* rhenium beryllium silicide Re3Be2Si4 (C2): r²SCAN E_form -0.40 eV per atom
* cesium lithium arsenide Cs3Li3As2 (R-3m): r²SCAN E_form -0.62 eV per atom
* NaLu2TaO4F4 (I-42m): r²SCAN E_form -3.66 eV per atom
* Sm-Zn compound SmZn3 (Pnma): GGA-PBE E_form -0.36 eV per atom
* calcium platinum tin silicide Ca2Pt2SnSi (P2_1): r²SCAN E_form -0.94 eV per atom
* Ce2Ni12P7 (P-6): r²SCAN E_form -0.78 eV per atom
* palladium platinum indium germanide Pd3Pt3In2Ge (P-62m): r²SCAN E_form -0.45 eV per atom
* Rb2Mn5O8 (C2): r²SCAN E_form -1.97 eV per atom
* tantalum vanadium oxide Ta7V2O9 (P2/m): GGA-PBE E_form -1.97 eV per atom
* indium niobium telluride In3NbTe4 (I-43m): HSE E_form -0.27 eV per atom
* cesium thallium fluoride Cs3TlF6 (P2_1/c): r²SCAN E_form -2.65 eV per atom
* Ac2O2Se (P-3m1): GGA-PBE E_form -3.04 eV per atom
* SrSmAl8 (P4/mmm): r²SCAN E_form -0.27 eV per atom
* RaThTi2O6 (P21): r2SCAN+U E_form -3.43 eV per atom
* KMg(CO3)(HCO3)·H2O (P21): PBE0 E_form -1.64 eV per atom
* cesium hexafluoroantimonate (CsSbF6) (F-43m): PBE0 E_form -2.66 eV per atom
* Cr-Fe-Ni compound CrFeNi2 (I4/mmm): r²SCAN E_form -0.01 eV per atom
* barium iridium germanide Ba4Ir3Ge5 (R3): GGA-PBE E_form -0.59 eV per atom
* thallium iron oxide Tl3Fe5O9 (P-1): r²SCAN E_form -1.39 eV per atom
* P4S16 (P-1): r2SCAN+D4 E_form -0.12 eV per atom
* AsCl3 (Pnma): r2SCAN+D4 E_form -0.89 eV per atom
* potassium lanthanum telluride KLaTe2 (R-3m): r²SCAN E_form -1.77 eV per atom
* vanadium tungsten oxide VW2O6 (P4_2/mnm): r2SCAN+U E_form -2.22 eV per atom
* MnGaO2(OH)·H2O (Pc): r2SCAN+U+rVV10 E_form -1.54 eV per atom
* HfS2Br2 (C2/m): r2SCAN+rVV10 E_form -1.32 eV per atom
* GdTaO4 (P2/c): r2SCAN+rVV10 E_form -3.57 eV per atom
* aluminum hydroxide (Al(OH)3) (Cc): r2SCAN+rVV10 E_form -1.90 eV per atom [experimental value: Al2O3(H2O)3 (β-Al2O3·3H2O, P21/c): formation enthalpy = -609.4 kcal/mol (298 K)]
* CuMnF4 (P21/c): r2SCAN+U E_form -2.41 eV per atom
* Sc3Ti2GeSi2 (Cmcm): GGA-PBE E_form -0.77 eV per atom
* lithium osmate (LiOsO3) (Pnna): r²SCAN E_form -1.50 eV per atom
* sodium aluminum sulfide NaAlS2 (Pna2_1): r²SCAN E_form -1.41 eV per atom
* NaBrF2 (R-3m): GGA-PBE E_form -1.68 eV per atom